Computed values

Formula  Space group  Method  Net magnetic moment [μB/atom]
HfGe7Se16  P-4  r²SCAN+rVV10  0.0
In2Ti2O7  Fd-3m  GGA-PBEsol  0.0
Ag8AsN16P7  P-4, tetragonal  r²SCANh  0.0
TlSe-type thallium indium sulfide  -  r²SCAN+rVV10  0.0
Cs3Al12O4N10  P-42m  r²SCAN+rVV10  0.0
CsAg2VSe4  Ama2  r²SCAN+rVV10  0.0
LiO2Ta  R3m, rhombohedral  r²SCAN  0.0
Ca2LiSi3  Fmmm, orthorhombic  r²SCAN  0.0
F3InZn  Pm-3m, cubic  r²SCAN  0.0
RbNb5O13  P2/c  r²SCAN  0.0
Sc2SnTe  I41/amd  r²SCAN+rVV10  0.0
AsInO3  R-3, rhombohedral  r²SCAN+rVV10  0.0
CrIn36Mg3N40  Pm, monoclinic  r²SCAN  0.0
Cs2HgSe4Sn  P-1, triclinic  r²SCAN+rVV10  0.0
NaGa2HfSiN5  Pm  r²SCAN  0.0
GaSnSbO6  P42nm  LDA  0.0
Al2C3Cd4Nb4Ti2  R-3m, rhombohedral  r²SCAN+rVV10  0.0
Al4Ga6Ge3P16Zn3  P-43n, cubic  r²SCAN+rVV10  0.0
NiHf8Si4Te8  R-3m  r²SCAN  0.0
H3Mo16Ta2Te24  P-1, triclinic  r²SCAN  0.0
LaBi2Se  Cmcm  rev-vdW-DF2  0.0
W7ReSi4  P4/mmm  r²SCAN  0.0
BaRuO4  P21/c  r²SCAN  0.0
F5KMg2S2Sr2  I4/mmm, tetragonal  r²SCAN+rVV10  0.0
AlLiSb2SeSr2  P2/m, monoclinic  r²SCAN  0.0
SeSi6  Pmma, orthorhombic  r²SCAN+rVV10  0.0
In3SbSe3  Pm, monoclinic  r²SCAN+rVV10  0.0
Tl3TaS4  I-43m  r²SCAN+rVV10  0.0
ordered Na0.5Li0.5ScTe2  Cccm, orthorhombic  r²SCAN+rVV10  0.0
CsHf2N3  Cmc21, orthorhombic  r²SCAN  0.0
AgCuS4Sb2  Pmc21, orthorhombic  r²SCAN+D4  0.0
FeNi4O5  I4/m, tetragonal  r²SCAN  0.0